| formula | space group | system | method | remark | result |
|---|---|---|---|---|---|
| CdZnTe2 | Pmc21 | (010) surface, 7.7 Å film | bond-order (force field) | - | surface energy per unit area 0.52 J/m^2 |
| RaO | - | (11-20) film, about 12 Å thick | HSE06 | - | electron affinity 0.75 eV |
| YHBrI | P6_3mc | - | rVV10 | - | elastic constant C13 9.88 GPa; elastic constant C33 36.51 GPa; elastic constant C44 7.60 GPa; Poisson's ratio (Voigt–Reuss–Hill average) 0.262 |
| (100) MnW2Ti surface | P4/nmm | d_slab = 6.5 Å | PBEsol | doubtful | surface energy per unit area 3.22 J/m^2 |
| In2TeSe | R-3m | P substituting for Se, 25% P | WC+SOC | doubtful: the k-mesh, or the interpolation on it, may be too coarse | near-Fermi-level density of states (DOS, window half-width ≈ 0.4 eV) 0.368 states/eV per atom |
| SnGe3Si3 | R3m | - | PBEsol | - | calculated energy of the lowest unoccupied state relative to the highest occupied state 0.000 eV |
| HfV2B6 | P6/mmm | (10-10) surface, 18.2 Å film | PBEsol | - | near-Fermi-level density of states (DOS, window half-width ≈ 0.2 eV) 0.387 states/eV per atom |
| HfSn2SiO6 | R3 | free-standing 2D crystal, 2-layer | optB88-vdW | doubtful | electron affinity 2.42 eV |
| InSbSe | - | Te-on-Sb substitution (TeSb) (site 2 of 2) in a sheet, substituted fraction x = 1/12 | r2SCAN | doubtful | work function Φ 3.73 eV |
| AlInSc2C | P4/mmm | Ga-on-In substitution (GaIn), substituted fraction x = 1/6 | PET-OMAD-S (machine-learned potential) | - | ΔE_sub -0.18 eV |
| Ga3Al5P4As4 | Cm | - | r2SCAN+D4 | - | electron effective mass 0.24 m_0 |
| WVGe4 | P4/mmm | - | HSE06 | doubtful: it includes the strain energy of another functional's geometry | formation energy -0.05 eV/atom |
| (100) Cs5F4Cl surface | C2/m | d_slab = 12.5 Å | r2SCAN | - | IP 4.89 eV |
| ScV2B6 | P6/mmm | (10-10) surface, 13.6 Å film | HSE06 | - | near-Fermi-level density of states (DOS, window half-width ≈ 0.2 eV) 0.180 states/eV per atom |
| (111) Mg8SiSn3 surface | Pm-3m | d_slab = 11.5 Å | HSE06 | - | mean nearest-neighbour distance 2.790 angstrom; film thickness t from the outermost nuclear positions 9.131 angstrom; smallest interatomic separation 2.703 angstrom |
| MoCrC2 | P-3m1 | neutral C-on-Cr antisite (site 2 of 2), 32-atom cell | r2SCAN | - | mean radial displacement of the defect's first coordination shell (positive outward) 0.204 angstrom; largest host-atom relaxation distance 0.419 angstrom |